Simulation summary

When an H atom (neighbours Zn at 1.58 Å (which has 4 O), Zn at 1.90 Å (4 O); nearest O at 2.32 and 2.70 Å) at an O vacancy with one H 2.7 Å away (charge -1; as H on metal; the missing O was bonded to 1 In and 3 Zn; the metals nearest to the vacant site are In at 1.4 Å, Zn at 2.2 Å, Zn at 2.4 Å, Zn at 3.0 Å and In at 3.2 Å) in amorphous InGaZnO₄ is calculated with LAK on r2SCAN geometries (remark: such values missed their lab check, which had only other elements; a learned potential made the glass; metals trap two of the electrons, and in HSE06 such forms are almost never as stable as charge +1; includes a lasting rearrangement of the glass), the ²H quadrupolar coupling constant (C_Q) is 0.078 MHz and the EFG asymmetry parameter η is 0.13. We ran r2SCAN+rVV10 on hydroxylated MgO(111) (13.1 bridging OH/nm²) after OH → Br exchange at 6.6 sites per nm² (0.92 nm² cell) (remark: a rebuilt layer, which a real surface needn't reach) and found that its valence-band maximum (VBM) of the upper half-slab on the absolute vacuum scale is -7.47 eV. We ran HSE06-D3(BJ)//r2SCAN+rVV10 on the reaction Mn* + Cl* + H(Me2amd)(g) → Mn(Me2amd)* + HCl(g) (Me2amd = N,N'-dimethylacetamidinate) at a top Mn atom (originally bonded to 5 Cl) on MnCl₂(101̄4) surface (1.58 nm² cell) (remark: not checked against measurements) and found that its reaction energy of ligand uptake is 0.50 eV. We ran HSE06 on r2SCAN+rVV10 geometries on La/Nb co-doped tetragonal ZrO₂ (P42/nmc) with 6.25% La and 6.25% Nb on the cation sites (clamped to the polar phase's (001) plane at -2% biaxial strain, in its own lowest orientation, one quasi-random Zr28La2Nb2O64 cell) (remark: not checked against measurements) and found that its highest occupied energy level vs. that of the ferroelectric Pca2_1 film, aligned on the anions is -0.12 eV and its anion-aligned conduction band edge, with the polar Pca21 film's conduction band edge as zero is 0.04 eV. We ran r2SCAN+rVV10 on initially bare α-quartz SiO2(0001), closed by siloxane bridges, after replacing 3.5 O per nm² by S (1.44 nm² cell) (remark: from a provisional projection) and found that its mean ICOHP per S–Si bond, added S with 2 Si neighbours is -7.05 eV and its mean ICOBI per S–Si bond, added S with 2 Si neighbors is 0.90. When a free-standing (001) film of 6 cation layers cut from monoclinic (P21/c) HfO2 (2×1 cell, bare, doped with 1 Ce for Hf per 53 Å² cell, dopants in the outermost cation layer) is calculated with one-shot HSE06 on r2SCAN+rVV10 orbitals and geometries (remark: not checked against measurements; the k-mesh can miss a band edge), the ionisation potential of the dopant-side surface is 7.45 eV, the ionization energy at the surface far from the dopants is 8.17 eV, the electron affinity χ on the dopant side is 3.27 eV, the electron affinity (E_vac − EC), far face is 3.99 eV and the computed band gap (counting any surface states) is 4.2 eV. When a single interstitial Zn atom in a-Ta₃N₅ (charge +2, Fermi level at mid-gap, mean over cells' lowest sites) is calculated with DD-PBE0 on r2SCAN geometries (remark: not checked against measurements; a learned potential made the glass), the solution energy relative to a free zinc atom is -2.70 eV. When gaseous Me2SO (name: dimethyl sulfoxide) is calculated with binary-encounter-Bethe (BEB) theory on G0W0 levels//ωB97X-D3(BJ) (remark: not checked against measurements), the electron-impact ionisation rate coefficient for Maxwellian electrons at kT = 2 eV is 2.6e-16 m³/s, the electron-impact ionisation rate coefficient for Maxwellian electrons at kT = 3 eV is 2.1e-15 m³/s, the electron-impact ionisation rate coefficient for Maxwellian electrons at kT = 5 eV is 1.4e-14 m³/s and the electron-impact ionisation rate coefficient for Maxwellian electrons at kT = 10 eV is 7.3e-14 m³/s. When the etch step (*Ge)2(*GeH)Ge(OH) + HBr(g) → (*Ge)2GeBr(OH) + *GeH2 (HBr breaking the Ge-Ge dimer bond) on germanium (100)-(2×1) surface whose dimers each carry one OH and one H, with OH always on the same side of the row (at the Ge that starts bonded to O at 1.80, Ge at 2.44, Ge at 2.45 and Ge at 2.51 Å, whose 2.51 Å bond breaks, 1.28 nm² cell) is calculated with RPBE//r2SCAN+rVV10 (remark: r2SCAN+rVV10 missed its lab check on barriers; a higher saddle may lie on the way; a proton is already shared or passed in the adsorbed state), the energy barrier from the adsorbed reactants to the transition state is 1.42 eV. When an M-phase (P21/c) ZrO₂ (1̄11) film with 6 layers of metal ions and vacuum on both sides (bare, doped with 1 Be for Zr and 1 O vacancy per 44 Å² cell, dopants in the outermost cation layer) is calculated with r2SCAN+rVV10 (remark: not checked against measurements; the k-mesh can miss a band edge), the ionisation potential of the dopant-side surface is 7.03 eV, the ionization energy at the surface far from the dopants is 6.77 eV, the electron affinity χ on the dopant side is 3.20 eV, the electron affinity (E_vac − EC), far face is 2.94 eV and the computed band gap (counting any surface states) is 3.8 eV. We ran r2SCAN on r2SCAN+rVV10 geometries on reacted benzotriazole (split into C6H4N3 (on Hf) and H (on O)) on bare m-HfO₂(1̄11) surface (coverage 0.76 per nm²) (remark: other products may be lower) and found that its vacuum level with the adsorbate relative to that of the adsorbate-free surface is -0.33 eV. When a-In-Sc-O (In:Sc = 5:1) containing an H_i defect (mean over sites) is calculated with r²SCAN (remark: a learned potential made the glass; not checked against measurements), the Em,min for one proton hop to another O, q = +1 is 0.60 eV. We ran optB88-vdW on rev-vdW-DF2 geometries on an ordered monolayer of the phosphonic acid C12H24F3O3P (R-PO(OH)2 → RPO3H* + ½ H2, R = 12,12,12-trifluorododecyl) on clean Al(111) single-crystal surface (4.84 molecules per nm², 1 per cell) (remark: not checked against measurements; a thicker slab binds a little more weakly) and found that its energy change per molecule on reaction of the gas with the uncoated surface (negative if energy is released) is -4.00 eV. When HCOO on chd-precovered Ru(101̄5) (1.2 chd/nm²) (1.69 nm² cell, chd: 1,3-cyclohexadiene) is calculated with optB88-vdW//rev-vdW-DF2 (remark: the same calculation in rev-vdW-DF2 missed its lab check on clean surfaces), the formation energy relative to H₂O(g), CH₄(g) and H₂(g) is 0.05 eV. We ran r2SCAN with a full core hole on the mean spectrum of 8 random O atoms in amorphous phase of In-Ga-Zn-O with 2:1:1 cation stoichiometry (defect-free, quenched sample 6, 1 eV broadening, energy scale calibrated to ZnO's measured peak) (remark: such values missed their lab check; a learned potential made the glass) and found that its O K-edge absorption onset at a cross section of 0.25 Mb is 531.87 eV, its O K-edge XAS centroid (528–548 eV) is 538.49 eV, its O K-edge XANES peak energy (peak 1 of 2) is 534.2 eV and its energy of the 2nd of 2 peaks in the O K-edge XANES is 537.7 eV. When an AbA-CaC-stacked bilayer of Janus H-MoSTe (Te-Mo-S, bottom to top) on MoSe₂ (sites lettered from the bottom, anions in capitals, strained to a common lattice) is calculated with r2SCAN+rVV10 (remark: not checked against measurements), the E − E(AbA BcB) is -6.71 meV per unit cell, the distance from the top atomic plane of the lower layer to the bottom atomic plane of the upper layer is 3.454 Å, the electrostatic potential difference (vacuum above minus vacuum below) is -1359.1 mV, the interlayer shear phonon frequency with the layers treated as rigid is 16.4 cm-1, the interlayer breathing mode of rigid layers is 27.8 cm-1 and the transferred electron density Δn (bottom layer → top layer) is -5.73 ×10¹² cm⁻². We ran HSE on a N interstitial (Nᵢ) in cubic ordered In₀.₂₅Al₀.₇₅As (space group P4̄3m) (an ordered alloy, with the pure elements as reservoirs) (remark: a lower state may be missing; not checked against measurements) and found that its formation energy (EF = Eg/2) is 2.14 eV, its stable charge state q at midgap EF is -1 e, its E_f(q = +1, EF = E_VBM) is 1.94 eV, its E_f(q = 0, EF = E_VBM) is 2.22 eV, its E_f(q = -1, EF = E_VBM) is 3.22 eV and its E_f(q = -3, EF = E_VBM) is 6.77 eV. When a free-standing 3.01 nm thick (11-20) film of Os (space group P63/mmc) (22 atomic layers, 300 K, current along [0001], by projection on atomic spheres) is calculated with r²SCAN (remark: magnetic here, unlike the bulk, perhaps spuriously; functionals differ widely on its moments), the G_surf/G_total (ballistic, surface states having over 75% of their weight within 5 Å of the surface) is 5 %. When Mg on B's site next to Mg on B's site in BN (space group F-43m) (charge 0, spin 1, about C2v symmetry, nucleus: N with 4 B at 1.54 to 1.58 Å, 2.38 Å from the atom with the most spin, mean of 4 alike) is calculated with HSE (remark: probably depends on the cell's size), the ¹⁴N Fermi contact hyperfine constant is 1.81 MHz, the dipolar hyperfine coupling T of ¹⁴N (A∥ = A_iso + 2T) is 1.25 MHz, the ¹⁴N nuclear quadrupole coupling constant is 0.41 MHz, the EFG asymmetry parameter η is 0.69, the atomic spin population (Voronoi partitioning) is 0.039 electrons and the s-projected spin magnetization within the atom's PAW sphere is 0.002 electrons. We ran r2SCAN+rVV10 on a P-on-Se substitution (P_Se) in tetragonal ordered Mg₀.₅Zn₀.₅Se (space group P4̄m2) (an ordered alloy) and found that its no. of unpaired e⁻ (charge +2) is 1, its no. of unpaired e⁻ (charge 0) is 1, its no. of unpaired e⁻ (charge -1) is 0.0, its μ_P in the PAW sphere at defect charge state q = +2 is 0.29 μB and its μ_P in the PAW sphere at defect charge state q = 0 is 0.29 μB. When adsorbed atomic F on the (110) surface of NiAl (space group Pm-3m) (unreconstructed, with the step along [1-11], on the vicinal (5 4 -1) surface with terraces 10.5 Å wide, one F per 9.9 Å of step) is calculated with RPBE on rescaled PBEsol geometries (remark: the same calculation in r2SCAN+rVV10 missed its lab check), the terrace-to-step segregation energy (lowest-energy site on each, positive for enrichment at steps) is 0.56 eV, the ΔE_step per unit step length (F, terrace → step) is -56 meV/Å, the log10 of the step-to-terrace site occupancy ratio (most stable site of each, dilute Boltzmann estimate at 25 °C) is 9.5, the log10 of the step-to-terrace site occupancy ratio (most stable site of each, dilute Boltzmann estimate at 200 °C) is 6.0 and the log10 of the step-to-terrace site occupancy ratio (most stable site of each, dilute Boltzmann estimate at 400 °C) is 4.2. We ran r2SCAN+rVV10//rev-vdW-DF2 on CH₂CH₂OH on O-precovered Mo(110) (10.7 O/nm²) (1.12 nm² cell) (remark: the same calculation in rev-vdW-DF2 missed its lab check on clean surfaces; the layer rearranges into a lower form than its reference; the layer has a lower arrangement that the search missed) and found that its formation energy relative to CH₄(g), H₂O(g) and H₂(g) is 0.98 eV and its weakening of adsorption relative to the clean surface (positive if weaker) is 0.07 eV. We ran rev-vdW-DF2 on *Mo(NH₃)Cl₅ → *Mo(HCl)(NH₂)Cl₄ on β-Mo₂N(001) (Mo/N termination) (remark: this method puts whole depositions too far uphill) and found that its reaction energy for separately adsorbed reactants and products is 1.45 eV. When Zr(C2H4)I3 adsorbed on Al-terminated D023-ZrAl3(110) is calculated with rev-vdW-DF2, the q_ads (Bader) is -1.87 e, the work-function difference between the surface with and without the adsorbate, one adsorbate per 1.47 nm² is 0.03 eV and the highest harmonic wavenumber of the adsorbate is 2968 cm-1. When Ga at the Al site near the Al₀.₂₅Ga₀.₇₅N(0001) interface with Al₂O₃ on top (3.1 Å into the amorphous Al2O3 from interface 2, the N face, (000-1), of Al0.25Ga0.75N against Al2O3, at a site bonded to 4 O) is calculated with TASK (remark: one site in one model; shallow levels aren't counted), the stable charge from the valence band maximum to the conduction band minimum of Al₀.₂₅Ga₀.₇₅N is 0.00 e. We ran r2SCAN+rVV10 on aniline adsorbed on AlN(0001), with three F for every four top Al atoms (coverage 1.00 per nm², intact) (remark: the slab has an unscreened polarization field; a bond of the surface opens) and found that its adsorbate net charge from Bader analysis is 0.12 e and its adsorbate-induced shift of the vacuum level is -0.31 eV. When the sublimation 1/2 Al2(C4H11OSi)2(CH2SiMe3)4(s) → AlC12H33OSi3(g) (C4H11OSi has SMILES C[Si](C)(C)C[O-], CH2SiMe3 has SMILES C[Si](C)(C)[CH2-]) (molecular crystal, space group P-1, 2 formula units per primitive cell, hypothetical packing copied from the Ga analogue) is calculated with rev-vdW-DF2 (remark: this method missed its lab check on differences between like compounds; this functional's sublimation energies depend on the pseudopotentials), the static sublimation energy without vibrational contributions is 203.7 kJ/mol and the sublimation enthalpy ΔH_sub at 298 K is 198.2 kJ/mol. We ran DFT-LDA on monolayer Al₂Se₃ in the α-In₂Se₃ structure (in a form with sixfold metals and the middle anion centred (AbCaB), on the polar form's lattice) (remark: not checked against measurements) and found that its E − E_polar is 114.41 meV per 5-atom cell. When the reaction OH(surface) + HBr(g) → Br(surface) + H2O(g) on hydroxylated tetragonal SrTiO₃(001) (SrO termination, reconstructed) with Sr-Sr bridging OH and lattice OH, after replacing 5.0 OH per nm² with Br (1.21 nm² cell) is calculated with r2SCAN+rVV10 (remark: not checked against measurements; a rebuilt layer, which a real surface needn't reach), the coverage-averaged reaction energy, 0 → this coverage is -0.86 eV and the incremental reaction energy, averaged from 3.3 per nm² up to this coverage is -0.45 eV. We ran binary-encounter-Bethe (BEB) theory on G0W0 levels//ωB97X-D3(BJ) on gaseous allyl (name: allyl radical) (remark: not checked against measurements) and found that its total EI cross section (10 eV) is 0.203 Å², its total EI cross section (12 eV) is 0.500 Å², its total EI cross section (15 eV) is 1.27 Å², its total EI cross section (20 eV) is 3.00 Å², its total EI cross section (30 eV) is 5.62 Å² and its total EI cross section (50 eV) is 7.70 Å². When the antipolar Pbca phase of ZrO₂ with Ba substituted on 6.25% of the cation sites and 3.12% of the O sites vacant for charge compensation (clamped to the polar phase's (111) plane at -2% biaxial strain, in its own lowest orientation, one quasi-random Zr30Ba2O62 cell) is calculated with r2SCAN+rVV10, the effective coordination number of barium is 7.3, the average bond length of Ba is 2.635 Å, the effective coordination number of zirconium is 6.5, the average bond length of Zr is 2.130 Å, the effective coordination number of oxygen is 3.2 and the average bond length of O is 2.130 Å. We ran RPBE//r2SCAN+rVV10 on the reaction Ge(acac)4* + 4 H* (on O) → Ge vacancy holding 4 H + Ge(acac)4(g) at a top Ge atom (originally bonded to 5 O) on uncovered (110) surface of GeO₂ in the rutile structure (1.43 nm² cell) (remark: not checked against measurements; crowded by its periodic images; sensitive to the slab's thickness) and found that its E_des(etch product) is -1.75 eV.